crystal & functional & remark & log₁₀(k1/s⁻¹), forward step, per site with θ = 1 for each adsorbed reactant, T = 200 °C & log₁₀(k1/s⁻¹), forward step, per site with θ = 1 for each adsorbed reactant, T = 300 °C & log₁₀(k1/s⁻¹), forward step, per site with θ = 1 for each adsorbed reactant, T = 400 °C & log10 of the backward rate constant in site⁻¹ s⁻¹ at 300 °C and unit coverages \\
\hline
reaction CH2C(C)CH* + O* → CH2C(C)C* + OH* on the Ru(10-15) surface & harmonic transition-state theory on r2SCAN+rVV10//rev-vdW-DF2 & the same calculation in rev-vdW-DF2 missed its lab check on barriers & -1.9 & 0.8 & 2.7 & 2.1 \\
Langmuir–Hinshelwood step Al(CH3)3* + MoO2F2* → Al(CH3)3F* + MoO2F* on Mo(110) & harmonic transition-state theory on r2SCAN+rVV10//rev-vdW-DF2 & the same calculation in rev-vdW-DF2 missed its lab check on barriers; only an estimate, as no saddle converged; further bonds break past the saddle & 8.9 & 9.7 & 10.3 & 7.6 \\